Simulation summary

Hf3Cu2Al4 (C2/m, monoclinic) by DFT-r2SCAN => wavelength (dip in reflectance) 410 nm, reflectance (dip in reflectance) 44 %
Sc6CSe3S2 (C2/m) by DFT-r2SCAN => wavelength (dip in reflectance) 530 nm, reflectance (dip in reflectance) 18 %